First-principles data

[HSE06] a-Al2O3 on a-InGaZn4O7, Zn atom (bonded to 3 O at 1.88 Å; 2.6 Å from the defect's centre; 2.7 Å into the amorphous InGaZn4O7 from the interface) at an O vacancy (charge +2; 1.4 Å into the amorphous InGaZn4O7 from the interface) in a stack (remark: one small model of the interface): ground-state IAO charge of Zn = 1.44 e